Compound, System, Method, Remark, Nearest-neighbor Re-F distance (charge state -4) [Å], Magnitude of the Re displacement from its lattice site for defect charge -4 [Å]
beta-YF₃, Re-on-Y substitution, DD-RSH-CAM, this charge state isn't settled, 2.03, 1.55